According to r2SCAN meta-GGA, Ca₄RhCu [C2/c] has a states at the Fermi level of 0.53 per eV per atom.

According to r2SCAN meta-GGA, SrNiZn3 [Pm-3m] has an interband ε2 (3 eV) of 12 and an interband ε2 (5 eV) of 4.9.

According to r2SCAN meta-GGA, Y₂Al₃Si [Pmm2] has a mean Bader basin volume (Y) of 16.9 Å³, a mean Bader basin volume (Al) of 16.6 Å³ and a mean Bader basin volume (Si) of 31.9 Å³.

At the r2SCAN meta-GGA level, ScNiIn [P-62m] shows a volume of 17.6 Å³/atom.

At the r2SCAN meta-GGA level, La2Pd5Ge [I4mm] shows a bulk modulus of 78 GPa.

At the r²SCAN shifted to the HSE06 gap level, KGaP₂S₇ [C2] shows a refractive index at long wavelengths of 2.24, an electronic permittivity of 5.00, a refractive index at 589 nm of 2.35, a birefringence at long wavelengths of 0.142, a birefringence at 589 nm of 0.184 and a Abbe number of 14.

According to r2SCAN meta-GGA, Y3CuZn3 [C2/m] has an interband ε2 (0.5 eV) of 97, an interband ε2 (0.75 eV) of 59, an interband ε2 (1 eV) of 43, an interband ε2 (1.25 eV) of 30, an interband ε2 (1.5 eV) of 23 and an interband ε2 (2 eV) of 15.

At the r²SCAN+rVV10 level, La₆Bi₂Sb₃Se [C2/m] shows a shear modulus of 33.5 GPa, a Young's modulus of 84.3 GPa, a Poisson ratio of 0.26, a density of 6.86 g/cm³, a hydrostatic bulk modulus of 58.3 GPa and a universal anisotropy index of 1.6.

At the r2SCAN meta-GGA level, LiPuOSe [P4/nmm] shows a magnetic moment of 1.25 μB/atom.

According to r2SCAN meta-GGA, GdCu₆ [Pnma] has a computed band gap of 0.00 eV.

At the r2SCAN meta-GGA level, Pt₈Te [I4/mmm] shows a plasma frequency of 4.56 eV, a rms Fermi velocity of 3.69 ×10⁵ m/s, a resistivity times mean free path of 9.66 ×10⁻¹⁶ Ω m², a lowest plasma frequency of 4.36 eV, a highest plasma frequency of 4.94 eV and a resistivity times mean free path along best axis of 8.34 ×10⁻¹⁶ Ω m².

According to r2SCAN meta-GGA, Sc₆Rh₅Zn [Immm] has an interband ε2 (3 eV) of 7.8 and an interband ε2 (5 eV) of 12.